According to r2SCAN + spin-orbit coupling, dhcp La (r2SCAN lattice parameters and atomic positions) (remark: the structure isn't fully relaxed; the lattice has imaginary phonons at 295 K in one or more functionals) has a product ρλ of resistivity and mean free path (constant mean free path, along a) of 13.6 ×10⁻¹⁶ Ω m², a product ρλ of resistivity and mean free path (constant mean free path, along c) of 11.8 ×10⁻¹⁶ Ω m² and a product ρλ of resistivity and mean free path (constant mean free path, from the conductivity's mean over directions) of 12.9 ×10⁻¹⁶ Ω m².
At the r2SCAN+rVV10 level, the reaction [O]* + MoO2Cl2 → Cl* + [O]MoO2Cl* at a full inhibitor layer of acetic acid (bound by AcOH → C2H3O* + O* + ½ H2; 3.9 per nm²) on bare Mo(110) (1.54 nm² cell) (remark: not checked against measurements) shows a reaction energy (from the separated reactants to the adsorbed products) of -1.59 eV and a reaction energy (from the separated reactants to the separated products) of 3.75 eV.
According to HSE06 ΔSCF, an O atom (bonded to 2 Si at 1.61 Å with an angle of 126°; 5.4 Å into the amorphous SiO2 from the interface) in a stack of SiO2 on 4H-SiC(11-20) (remark: atoms' shifts narrowly missed their lab check; one small model of the interface) has a core-level O 1s binding-energy shift (relative to the mean line inside the amorphous SiO2) of -0.01 eV.
According to PBE0-D3(BJ)/SMD//B3LYP-D4, the Si–Si bond-breaking reaction in H2O solution between the HF2⁻ anion and a corner SiF-Si unit of the H-saturated Si10 cage representing a silicon (111) facet (3 added explicit waters, c(etchant) = 1 mol/L, along the associative path) (remark: this method missed its lab check) has a Gibbs energy barrier at 25 °C (largest rise from the reactants or any minimum reached first) of 89.5 kJ/mol and a log10 of the Eyring rate per bond in s⁻¹ (25 °C, 1 mol/L of etchant) of -2.9.
At the r2SCAN meta-GGA level, an O atom (bonded to 3 Ga at 1.78 to 1.93 Å) in Ga2O3 in the amorphous state (sample 2, generated by quenching, no defect introduced) (remark: such values missed their lab check; a learned potential made the glass) shows a quadrupole coupling C_Q of ¹⁷O of 5.27 MHz and a field-gradient asymmetry η of 0.51.
At the r2SCAN meta-GGA level, fluorine substituting for oxygen in amorphous indium zinc oxide with In:Zn = 1:2 (on a fourfold O site with Zn (1.96, 2.03 Å) and In (2.06, 2.46 Å) neighbors in the pristine host, Fermi energy at the conduction band edge, with respect to ½F2 and ½O2) (remark: a learned potential made the glass; not checked against measurements; one site in one model; in a larger cell the conduction band may take its electrons) shows a formation energy (charge -1) of 0.26 eV.
According to RPBE on rescaled r2SCAN geometries, P trapped at a vacancy of Al in CuAl2 in I4/mcm (P next to 2 Cu and 4 Al) (remark: not checked against measurements) has a binding energy of interstitial P to the vacancy (positive if they attract, without zero-point energy) of 1.66 eV and a binding energy of interstitial P to the vacancy (positive if they attract, with zero-point energy from r2SCAN) of 1.67 eV.
At the optB88-vdW//rev-vdW-DF2 level, cyclo[C(CHC)CHCHCHCH]* on Ni(111) (remark: the same calculation in rev-vdW-DF2 missed its lab check) shows a formation energy (against CH4(g) and H2(g)) of 6.97 eV.
According to PBEsol + Boltzmann transport with a constant mean free path, orthorhombic barium palladium germanide (Ba2Pd5Ge4) in Cmce, orthorhombic (r2SCAN-optimized geometry with lattice parameters c < a < b) (remark: the same calculation in r2SCAN missed its lab check; so anisotropic that a polycrystal's value can lie far from the mean) has an ordinary weak-field Hall coefficient at 295 K (negative if electron-like) (field along a) of -0.903 ×10⁻¹⁰ m³/C, an ordinary weak-field Hall coefficient at 295 K (negative if electron-like) (field along b) of 4.41 ×10⁻¹⁰ m³/C, an ordinary weak-field Hall coefficient at 295 K (negative if electron-like) (field along c) of 1.78 ×10⁻¹⁰ m³/C and an ordinary weak-field Hall coefficient at 295 K (negative if electron-like) (averaged over directions) of 1.76 ×10⁻¹⁰ m³/C.
At the HSE06 on r2SCAN geometries level, an H atom (neighbours Ga at 1.55 Å (which has 3 O), Zn at 1.93 Å (4 O), Zn at 2.15 Å (4 O); nearest O at 2.33 and 2.37 Å) at an O vacancy holding one H (charge -1; as H on metal; the missing O was bonded to 2 Ga and 2 Zn; nearest metals Ga at 1.4 Å, Ga at 1.7 Å, Ga at 2.1 Å, Ga at 3.0 Å and Ga at 3.6 Å) in amorphous Ga-Zn mixed oxide with a molar Ga-to-Zn ratio of 5:1 (remark: such values missed their lab check, which had only other elements; a learned potential made the glass; metals trap two of the electrons, and in HSE06 such forms are almost never as stable as charge +1) shows a quadrupole coupling C_Q of ²H of 0.085 MHz and a field-gradient asymmetry η of 0.26.
According to ωB97X-D3(BJ), gaseous Ge(allyl)Me3⁺ (doublet, cation of: (allyl)trimethylgermane) has a Hirshfeld charge on the Ge atom of 0.50 e, a Hirshfeld charge on the allyl ligand of 0.46 e, a Hirshfeld charge on each methyl ligand of 0.01 e, a Hirshfeld spin population on the Ge atom of 0.11, a Hirshfeld spin population on the allyl ligand of 0.83 and a Hirshfeld spin population on each methyl ligand of 0.01.
At the PBEsol (partly with r2SCAN force constants) + T-matrix and Boltzmann transport level, an Al interstitial (Al_{i}) in cubic diamond (C) (1E20 defects/cc, defect charge -1, free-carrier scattering off) (remark: the same calculation in r2SCAN missed its lab check on dopants that give free carriers; from a small supercell, whose images affect the defect strongly) shows a lattice thermal conductivity at 200 K of 1050 W/(m K), a lattice thermal conductivity at 400 K of 385 W/(m K) and a lattice thermal conductivity at 600 K of 311 W/(m K).
At the DD-PBE0 level, diffusion of the pair of substitutional Ge and a vacancy on Si sites along the Σ5 (310)[001] symmetric tilt grain boundary in diamond-cubic Si (charge 0) (remark: not checked against measurements; its electronic state is unsure; not relaxed in its magnetic state) shows a migration barrier (along [001]) of 2.46 eV, a migration barrier in the easiest direction minus the bulk's of 1.76 eV and a migration barrier in the easiest direction minus the bulk's, plus the segregation energy of 0.13 eV.
At the HSE06 hybrid DFT level, a vacancy–O defect pair (V_{Si}–O_{C}) in β-SiC (3C polytype, charge 0, spin 1, about C3v symmetry, nucleus: Si with 4 C at 1.83 to 1.91 Å, 1.83 Å from the atom with the most spin, mean of 6 alike) (remark: the isotropic part lacks core polarization) shows an isotropic ²⁹Si hyperfine coupling a of 11.1 MHz and an axial ²⁹Si hyperfine coupling b (A∥ = a + 2b) of -0.50 MHz.
According to rev-vdW-DF2//r2SCAN+rVV10, BF3 on fluorinated monoclinic HfO2(-111) with 18.3 F/nm² (molecular adsorbate, areal density 0.76 nm⁻²) (remark: not checked against measurements; the surface is metastable, as it has a lower form; a bond of the surface opens) has an adsorption energy (negative if bound) of -0.35 eV.
At the r2SCAN ΔSCF level, a H–vacancy defect pair (H_{i}–V_{Hf}) in monoclinic hafnium zirconium oxide (HfZrO4) in Pc, monoclinic (polar orthorhombic phase, Hf and Zr in alternate (001) planes, charge -1, atom: Hf with 6 O at 2.00 to 2.24 Å, 3.8 Å from the defect) (remark: such values missed their lab check, which had only other elements; the frozen core may make Hf's shifts 10 to 20% too large) shows a core-level Hf 4f binding-energy shift (relative to the perfect crystal) of -0.02 eV, an initial-state part of the Hf 4f shift (relative to the perfect crystal) of -0.03 eV and a final-state (screening) part of the Hf 4f shift (relative to the perfect crystal) of 0.01 eV.